DFT results

formula & case & method & remark & surface reaction energy ΔE, each adsorbate in its own cell [eV] \\
\hline
decomposition of surface-bound CH$_3$O to surface-bound HCHO and hydrogen adatom on Ir(100) & - & rev-vdW-DF2 & not checked against measurements & -0.38 \\
dissociation of adsorbed CF$_3$C(O)$_2$CHC(CF$_3$)O into hfac* and O* on Rh(100) & hfac: hexafluoroacetylacetonate & RPBE//rev-vdW-DF2 & not checked against measurements & -0.69 \\